- hydroxylated anatase TiO2(001) slab with 4.7 terminally bound OH per nm² of surface, surface Ti atom (bonded to 5 O, and to F of the adsorbate; 1.3 Å below the adsorbate-free surface's top heavy atom; one of 2 alike) beside reacted F2 (split into 2 × F (on Ti)), θ = 0.78 nm⁻²: r2SCAN ΔSCF on r2SCAN+rVV10 geometries (remark: its lab check passed, but had no case like this; the real surface's full reconstruction is left out; other products may be lower; less sure for a transition metal in a compound) titanium 2p3/2 core-electron binding energy shift (ΔCEBE) from the same level in the substrate 0.02 eV, ΔBE_initial(Ti 2p3/2) vs. substrate peak -0.37 eV, final-state component of the Ti 2p3/2 CLS (referenced to the substrate line) 0.39 eV
- AlN (aluminum nitride), substitutional osmium on the aluminum site, total magnetic moment 1 μB for q = +2 and 0 μB for q = +1: hybrid DFT (HSE06) (remark: the carrier changes its orbital on the way; such barriers missed their lab check, and real ones can be far lower) non-radiative hole-capture barrier by Marcus theory, starting from charge state +1 0.18 eV
- monoclinic HfO2 in P21/c, In on Hf's site next to interstitial Cu, in its lowest form at each charge: hybrid DFT (HSE06) (remark: the supercell may bias an open shell's anisotropy; not checked against measurements) min eig(P_ij), elastic dipole tensor, q = +1, E_F − E_VBM = 0 (positive for expansion) 5.7 eV, second-largest principal value of the elastic dipole tensor P_ij at q = +1 with the Fermi level at the valence band edge (positive sign for expansion) 11.4 eV, maximum eigenvalue of the elastic dipole tensor P_ij for q = +1 and E_F = E_VBM (positive = expansive) 15.9 eV
- beta-silicon nitride in No. 176, substitutional aluminum on the silicon site adjacent to substitutional hafnium on the silicon site, charge 0, spin 1/2, about Cs symmetry, nucleus: N with 1 Si at 1.72 Å, 1 Al at 1.86 Å and 1 Hf at 2.02 Å, with the most spin: r2SCAN on HSE06 geometries ¹⁴N NQCC 4.48 MHz, spin density integrated over the atom's Voronoi cell 0.622 electrons